alpha-quartz SiO2, Al–B complex (Al_Si–B_Si), defect charge -1, C1 point symmetry by HSE06 at r2SCAN's lattice => ⟨d(B–O)⟩ over 3 O neighbors of the defect B 1.434 Å